Computed values

Calculations on BaPuTiO6 (P-31c) with r2SCAN+U yield a Bader volume averaged over Ba sites of 26.0 Å3, a Bader volume averaged over Pu sites of 14.2 Å3, a Bader volume averaged over Ti sites of 7.0 Å3 and a Bader volume averaged over O sites of 16.2 Å3.
With r2SCAN meta-GGA, we obtain for MnFe2SnN (P4/mmm) a Bader volume averaged over Mn sites of 10.8 Å3, a Bader volume averaged over Fe sites of 11.3 Å3, a Bader volume averaged over Sn sites of 20.5 Å3 and a Bader volume averaged over N sites of 9.5 Å3.
Calculations on trigonal Ba2Co2AlF11 (P3_2, No. 145) with r2SCAN+U yield a Bader volume averaged over Ba sites of 23.6 Å3, a Bader volume averaged over Co sites of 9.6 Å3, a Bader volume averaged over Al sites of 3.0 Å3 and a Bader volume averaged over F sites of 13.6 Å3.
Calculations on Sr2RhAgC (P4/mmm) with r2SCAN meta-GGA yield a Bader volume averaged over Sr sites of 19.6 Å3, a Bader volume averaged over Rh sites of 28.0 Å3, a Bader volume averaged over Ag sites of 35.0 Å3 and a Bader volume averaged over C sites of 14.9 Å3.